formula & case & functional & remark & initial-state Si 2p binding-energy shift from the perfect crystal (one atom 2.7 Å from the defect's centre) [eV] & initial-state Si 2p binding-energy shift from the perfect crystal (one atom 3.1 Å from the defect's centre, the lower in value of 2 sorts there) [eV] & initial-state Si 2p binding-energy shift from the perfect crystal (one atom 3.1 Å from the defect's centre, the higher in value of 2 sorts there) [eV] & initial-state Si 2p binding-energy shift from the perfect crystal (one atom 3.2 Å from the defect's centre) [eV] & initial-state Si 2p binding-energy shift from the perfect crystal (mean over 3 atoms 3.8 Å from the defect's centre) [eV] \\
\hline
4H-SiC & Cl$_{C}$–Ga$_{Si}$ center, 4H, q = -2, C site (4 × Si at 1.88–1.90 Å) + Si site (4 × C at 1.88–1.89 Å) & r²SCAN & such values missed their lab check; the frozen core may make Si's shifts 10 to 20% too large & 0.31 & -1.29 & -1.16 & -0.71 & -0.52 \\